Formula; Functional; Remark; Result
a single W adatom on bare GaN(10-10); rev-vdW-DF2; "the same calculation in r2SCAN+rVV10 missed its lab check on barriers; the adatom is metastable, as it's lower once it enters or rearranges the surface; it may sink or react before it hops; assumes that the spin changes freely along the path; functionals disagree on its spin"; "hopping diffusion barrier in the easiest direction 1.542 eV; hopping diffusion barrier in the second easiest direction 3.658 eV"
single Ru adatom on Ag-substituted Cu(100) (Ag in 1/4 of the top layer); r2SCAN+rVV10; "not checked against measurements; the adatom is metastable, as it's lower once it enters or rearranges the surface; the added element's arrangement is assumed"; "hopping diffusion barrier in the easiest direction 0.611 eV; barrier for exchange with a surface atom 0.421 eV"
isolated Mo adatom on Al(111); PBEsol; "the same calculation in r2SCAN+rVV10 missed its lab check on barriers; functionals disagree on its spin"; "hopping diffusion barrier in the easiest direction 0.196 eV; barrier for exchange with a surface atom 0.108 eV"
Ag/Ru(0001) (single adatom, 1 ML H in fcc hollows); RPBE; the same calculation in r2SCAN+rVV10 missed its lab check on barriers; hopping diffusion barrier in the easiest direction 0.189 eV
one Ir ad-atom on Ir(111), θ_Cl = 1/4; r2SCAN+rVV10; "not checked against measurements; the adatom is metastable, as it's lower once it enters or rearranges the surface; it may sink or react before it hops; the slab's magnetism may be an artefact; the added element's arrangement is assumed"; hopping diffusion barrier in the easiest direction 0.395 eV
single Ge adatom on clean Si(100)-p(2×2) with buckled dimers; r2SCAN+rVV10; "this method missed its lab check on barriers; the search for paths was incomplete; a lower route may have been missed; probably depends on the cell's size; assumes that the spin changes freely along the path"; "hopping diffusion barrier in the easiest direction 0.669 eV; hopping diffusion barrier in the second easiest direction 0.940 eV"
a single Ru adatom on one layer of pseudomorphic Au on W(110); RPBE; "not checked against measurements; the added element's arrangement is assumed"; "hopping diffusion barrier in the easiest direction 0.393 eV; barrier for exchange with a surface atom 0.300 eV"
single Rh adatom on clean NiSi(010) (Pnma setting with b as the shortest axis); r2SCAN+rVV10; "this method missed its lab check on barriers; probably depends on the cell's size; the thin slab distorts; the surface is metastable, as it has a lower form"; hopping diffusion barrier in the easiest direction 1.349 eV
individual Rh ad-atom on Rh(111) whose topmost layer has one in four atoms replaced by Ge; RPBE; "not checked against measurements; the added element's arrangement is assumed"; "hopping diffusion barrier in the easiest direction 0.581 eV; barrier for exchange with a surface atom 0.982 eV"
single Cu adatom on Pb-substituted Mo(110) (Pb in 1/4 of the top layer); r2SCAN+rVV10; "not checked against measurements; the added element's arrangement is assumed"; hopping diffusion barrier in the easiest direction 0.784 eV
single Cu adatom on monolayer h-BN; HSE06//r2SCAN+rVV10; the same calculation in r2SCAN+rVV10 missed its lab check on barriers; hopping diffusion barrier in the easiest direction 0.075 eV
single Ru adatom on diamond(111), with one H on each top C atom; HSE06//r2SCAN+rVV10; "the same calculation in r2SCAN+rVV10 missed its lab check on barriers; it has partly or wholly broken a bond of the surface; assumes that the spin changes freely along the path"; hopping diffusion barrier in the easiest direction 0.869 eV
single Rh adatom on bare CoSi2(111), ending in a Si-Co-Si trilayer; rev-vdW-DF2; the same calculation in r2SCAN+rVV10 missed its lab check on barriers; hopping diffusion barrier in the easiest direction 1.776 eV
adsorbed Sn monomer on clean θ-TaN(0001) (Ta-terminated); rev-vdW-DF2; the same calculation in r2SCAN+rVV10 missed its lab check on barriers; hopping diffusion barrier in the easiest direction 0.180 eV
isolated Al adatom on Pt(111); r2SCAN+rVV10; "this method missed its lab check on barriers; the program warned about an electronic state"; hopping diffusion barrier in the easiest direction 0.263 eV
one silicon atom adsorbed on a 1T-phase HfS2 monolayer; PBEsol; the same calculation in r2SCAN+rVV10 missed its lab check on barriers; hopping diffusion barrier in the easiest direction 0.583 eV
a single Ni adatom on bare TiN(111), ending in Ti; RPBE; "the same calculation in r2SCAN+rVV10 missed its lab check on barriers; the program warned about an electronic state; the slab's magnetism may be an artefact"; hopping diffusion barrier in the easiest direction 0.134 eV
a single F adatom on monolayer WSe2; PBEsol; the same calculation in r2SCAN+rVV10 missed its lab check on barriers; hopping diffusion barrier in the easiest direction 0.092 eV
a single Ir adatom on bare tetragonal W2N(001), of the β-Mo2N type; RPBE; "the same calculation in r2SCAN+rVV10 missed its lab check on barriers; the adatom is metastable, as it's lower once it enters or rearranges the surface; the surface is metastable, as it has a lower form"; "hopping diffusion barrier in the easiest direction 1.504 eV; hopping diffusion barrier in the second easiest direction 1.632 eV"
isolated Au adatom on Ti(0001); RPBE; the same calculation in r2SCAN+rVV10 missed its lab check on barriers; hopping diffusion barrier in the easiest direction 0.097 eV
one adsorbed F atom on the bare (10-10) surface of AlN; rev-vdW-DF2; the same calculation in r2SCAN+rVV10 missed its lab check on barriers; "hopping diffusion barrier in the easiest direction 0.390 eV; hopping diffusion barrier in the second easiest direction 2.843 eV"
lone carbon adatom on otherwise adsorbate-free β-Mo2N(001); rev-vdW-DF2; the same calculation in r2SCAN+rVV10 missed its lab check on barriers; hopping diffusion barrier in the easiest direction 2.558 eV
one adsorbed Rh atom on the bare (110) surface of InAs; rev-vdW-DF2; "the same calculation in r2SCAN+rVV10 missed its lab check on barriers; the adatom is metastable, as it's lower once it enters or rearranges the surface; it lies within the top layers, so is no ordinary adatom"; "hopping diffusion barrier in the easiest direction 0.591 eV; hopping diffusion barrier in the second easiest direction 1.541 eV"
a single Cu adatom on monolayer 1T-PtSe2; r2SCAN+rVV10; "this method missed its lab check on barriers; may depend on the cell and k-mesh"; hopping diffusion barrier in the easiest direction 0.191 eV